HSE06 hybrid DFT gives F on N's site next to P on N's site in wurtzite GaN [P63mc] (charge +1, spin 1/2, about C1 symmetry, nucleus: Ga with 2 N at 1.92 Å and 1 P at 2.23 Å, with the most spin) (remark: this charge is never the stable one) a ⁶⁹Ga quadrupole coupling constant of 39.1 MHz, a η_EFG of 0.40, a Voronoi atomic spin population ρ of 0.321 electrons, a l = 0 projected spin population in the atom's PAW sphere of 0.067 electrons, a site-projected net spin of p character (PAW sphere) of 0.134 electrons and a d-orbital spin population in the atom's PAW sphere of 0.007 electrons.